hexagonal Ba2AgPb2AsTe3 (P-6m2) / r²SCAN+rVV10 / E_f -1.0 eV atom⁻¹
tetragonal Hf11Nb5N16 (I4mm), spin-unpolarized / r²SCAN / E_f -1.7 eV atom⁻¹
tetragonal Ta3Mo2Ni4 (I4/mmm) / r²SCAN / E_f -0.2 eV atom⁻¹
Cu2MgTiO4 (P2/c) / r²SCAN / E_f -2.2 eV atom⁻¹
Mg2ZnS3 (Cc) / r²SCAN / E_f -1.4 eV atom⁻¹
tetragonal SmRh2Ge2 (P4/nmm) / r²SCAN / E_f -0.9 eV atom⁻¹
Na2AgZn2TaO6 (C2/m) / r²SCAN / E_f -1.9 eV atom⁻¹
HfMnIr2 (Fm-3m) / r²SCAN / E_f -0.8 eV atom⁻¹
tetragonal ordered RbSn0.25Ge0.25Si0.5 (I-4) / r²SCAN+rVV10 / E_f -0.2 eV atom⁻¹
rhombohedral lutetium oxide (R-3c) / HSE06 / E_f -3.6 eV atom⁻¹ [observed: Lu2O3 (Ia-3): formation enthalpy = -452.8 kcal/mol (298 K, combustion calorimetry)]
TaW2ReAs (P4/nmm) / r²SCAN / E_f -0.1 eV atom⁻¹
Tm3Ni6Ge2 (Im-3m) / r²SCAN / E_f -0.6 eV atom⁻¹